crystal, space group, method, calculated energy gap [eV]
Cl6 Mo1 Na1, No. 148, v2-sregTM, 0.00